PBEsol predicts that As substituting for Ge (site 3 of 7) in Ge7Si (R3m) (1 in 28) has a computed energy of the lowest unoccupied state relative to the highest occupied state of 0.000 eV.
RPBE predicts that a (0001)-oriented surface of Zr-Ta compound Zr2Ta3 (R-3m) (film 9.8 angstroms in thickness) has a work function Φ of 2.91 eV.
PBE predicts that B1 lead selenide has a lattice parameter a of 6.208 Å, a density of 7.945 g cm⁻³, a mean nearest-neighbor separation of 3.104 Å and a separation of the closest pair of atoms of 3.104 Å. In experiments on it, a = 6.117 Å (NaCl type, 300 K) and the density is 8.15 g/cm³ (300 K).
LAK gives Cd3HgTe4 (cadmium mercury telluride) (Cm) (remark: doubtful: it includes the strain energy of another functional's geometry) a formation energy from the elements of -0.43 eV/atom.
LDA predicts that the (100) surface of Cr2AsSb (Pmn21) (5.5 Å film) has a magnetic moment of 1.48 μB per atom.
r²SCAN+D3(BJ) gives SnSSe (P21/m) an average spacing between neighboring layers of 6.116 Å.
PBE+D3 predicts that a (110) film of indium arsenide (film thickness ~9 Å) has a valence band maximum below the vacuum level of 4.90 eV.
r2SCAN predicts that the (100) surface of HfZrS4 (I-4m2) (5.1 Å film) has a surface energy γ of 0.30 J/m^2.
PBEsol+D3(BJ) gives LiBiBa6N2 (P-6m2) (remark: doubtful: it includes the strain energy of another functional's geometry) a formation energy from the elements of -0.59 eV/atom.
LDA gives the (11-20) surface of NaKCl2 (R-3m) (6.4 Å film) (remark: doubtful: it includes the strain energy of another functional's geometry) a surface energy γ of 0.36 J/m^2.
MS2 gives Ta3NbC3 (tantalum niobium carbide) (R3m) a density of states within about 0.4 eV of the Fermi energy of 0.308 states/eV per atom.
rev-vdW-DF2 predicts that a sheet of boron phosphide (P63/mmc) (1L) has an electron affinity of 4.33 eV.
vdW-DF-cx gives a sheet of PtSSe (P21/m) (3 layers) an electron affinity of 4.91 eV.
PBE gives a (100)-oriented surface of orthorhombic zinc germanium nitride (film 8.3 angstroms in thickness) a computed band-gap energy of 1.09 eV. In experiments on bulk ZnGeN2 (Pna21), the band gap is 3.2 eV.
rVV10 gives a sheet of WSeTe (P63mc) (3L) (remark: doubtful) an electron affinity of 3.43 eV.
PBEsol+D3(BJ) gives In2GaAs3 (Cc) (remark: doubtful: it includes the strain energy of another functional's geometry) a formation energy from the elements of -0.18 eV/atom.
PBEsol predicts that Si3Ge2Sn (Imm2) has a computed energy of the lowest unoccupied state relative to the highest occupied state of 0.044 eV.
SCAN predicts that the neutral point defect Bi_Se (site 3 of 3) in nevskite (bismuth monoselenide) (36-atom supercell) (remark: doubtful) has a cell spin magnetic moment of 0.000 μ_B and a maximum local spin moment of 0.000 μ_B.
revPBE predicts that TaTiC2 (tantalum titanium carbide) (P4/mmm) (remark: doubtful: it includes the strain energy of another functional's geometry) has a formation energy from the elements of -0.85 eV/atom.
PBEsol predicts that RbLaAu4O8 (rubidium lanthanum gold oxide) (I-4) has a lattice parameter a of 6.286 Å and a unit-cell edge length c of 10.19 Å.
PET-MAD-S 1.6 (machine-learned potential) gives a (11-20)-oriented surface of NaBiSSe (R3m) (film 4.1 angstroms in thickness) a surface energy γ of 0.29 J/m^2.
r2SCAN gives Mg2CdPbF8 (magnesium cadmium lead fluoride) (I4/mmm) a harmonic mean of the directional hole effective masses of 2.646 m0.
LDA gives a sheet of SnGeSSe (Pmc21) (1L) (remark: doubtful) a valence band maximum below the vacuum level of 5.17 eV.
r2SCAN gives a (010)-oriented surface of PbSnS2 (lead tin sulfide) (Amm2) (film 8.1 angstroms in thickness) a valence band maximum below the vacuum level of 5.40 eV.